DFT results

When Cs2RuO4 (Pnma) (gap: HSE06, wavelength: 589, thickness: 200) is calculated with r2SCAN with independent particles and HSE06's gap, the abs. coeff. (589 nm) is 0.00 per μm, the photovoltaic efficiency limit for an absorber thickness of 200 nm is 3.8 % and the IPA optical dielectric constant is 3.42.